{"compound": "tetragonal (P42/nmc) HfO2 with C on 1.56% of the anion sites and compensating vacancies on 1.56% of the O sites", "system": "stress-free, Hf32CO62 cell", "method": "r2SCAN+rVV10", "remark": "this method missed its lab check; the tetragonal cell is distorted, and is tetragonal only on average", "energy relative to the polar Pca21 phase [meV per formula unit]": 41.0}
{"compound": "non-polar orthorhombic Hf0.5Zr0.5O2 (space group Pbcn) co-doped with 6.25 cat.% Y and 3.12 cat.% W", "system": "stress-free, one quasi-random Zr15Hf14Y2WO64 cell", "method": "DFT (r2SCAN)", "remark": "not checked against measurements", "energy relative to the polar Pca21 phase [meV per formula unit]": 41.4}
{"compound": "Tm-doped tetragonal (P42/nmc) ZrO2 with Tm on 12.5% of cation sites and compensating vacancies on 3.12% of O sites", "system": "stress-free, one quasi-random Zr28Tm4O62 cell", "method": "HSE06 on r2SCAN+rVV10 geometries", "remark": "the same calculation in r2SCAN+rVV10 missed its lab check", "energy relative to the polar Pca21 phase [meV per formula unit]": -32.2}
{"compound": "P42/nmc tetragonal HfO2 containing 6.25% yttrium and 3.12% tungsten on the metal sites", "system": "stress-free, one quasi-random Hf29Y2WO64 cell", "method": "r2SCAN+rVV10", "remark": "this method missed its lab check", "energy relative to the polar Pca21 phase [meV per formula unit]": 50.2}
{"compound": "antipolar orthorhombic (Pbca) Hf0.5Zr0.5O2 with Sc on 3.12% of the cation sites and P on 3.12% of the cation sites", "system": "stress-free, one quasi-random Hf15Zr15ScPO64 cell", "method": "r2SCAN+rVV10", "remark": "not checked against measurements", "energy relative to the polar Pca21 phase [meV per formula unit]": -2.4}
{"compound": "tetragonal (P42/nmc) Hf0.25Zr0.75O2 with Mg on 6.25% of the cation sites and compensating vacancies on 3.12% of the O sites", "system": "stress-free, one quasi-random Zr23Hf7Mg2O62 cell", "method": "DFT (r2SCAN)", "remark": "the same calculation in r2SCAN+rVV10 missed its lab check; the tetragonal cell has distorted in this method", "energy relative to the polar Pca21 phase [meV per formula unit]": -1.3}
{"compound": "Ca-substituted Pbca Hf0.25Zr0.75O2 (antipolar orthorhombic), Ca/(all cations) = 3.12%, compensating O vacancy site fraction = 1.56%", "system": "stress-free, one quasi-random Zr24Hf7CaO63 cell", "method": "r2SCAN+rVV10", "remark": "not checked against measurements", "energy relative to the polar Pca21 phase [meV per formula unit]": -13.6}
{"compound": "non-polar orthorhombic HfO2 (space group Pbcn) co-doped with 6.25 cat.% Si and 6.25 cat.% Ce", "system": "stress-free, one quasi-random Hf28Si2Ce2O64 cell", "method": "r2SCAN+rVV10", "remark": "not checked against measurements", "energy relative to the polar Pca21 phase [meV per formula unit]": 34.2}